Compound & Space group & System & Method & Surface energy of the most stable (111) termination in the Pt-rich limit [J/m2] & WF of the (111) termination with the lowest surface energy at the Pt-rich chemical potential limit [eV] \\
\hline
B33 PtHf & Cmcm & face: (1 1 1), rich: Pt & DFT-r2SCAN & 1.72 & 4.13 \\